Computed values

YCo2Ga2 (I4/mmm), (100) surface, 4.0 Å film / PBEsol+SOC / density of electronic states g(E) within roughly 0.2 eV on either side of the Fermi level 1.015 states/eV per atom / largest atomic spin magnetic moment 0.733 Bohr magnetons / largest orbital moment magnitude on any atom 0.048 Bohr magnetons
Pd8Sn (I4/mmm, #139) / optPBE-vdW / heat of formation -0.23 eV atom⁻¹
CaO4Cl2 (Ccce, #68) / HISS / computed direct band gap 5.613 eV
ZrPd5In4 (P4/mmm, #123) / DFT (r2SCAN) / mean atomic volume 17.8 Å³ per atom
CaTiF6 (C2/m, #12), substitutional Y impurity at the Ca site (Y(Ca)), 1 in 4 / WC / substitutional energy -0.47 eV
TiIrGe (P-62c), Zr substituting for Ti, 1 in 12 / DFT (r2SCAN) / density of electronic states g(E) within roughly 0.4 eV on either side of the Fermi level 0.369 states/eV per atom
VMo4Ir5 (P4/mmm, #123), (101) face, 10.8 Å film / r2SCAN+SOC / density of electronic states g(E) within roughly 0.2 eV on either side of the Fermi level 0.875 states/eV per atom
δ-Pd2Al3, substitutional Co impurity at the Pd site (Co(Pd)), 1 in 18 / DFT (r2SCAN) / lattice parameter a 4.203 Å / c-axis lattice parameter 5.149 Å / mean dopant-site bond length (CN = 11) 2.602 Å / volume change per atom -0.930 %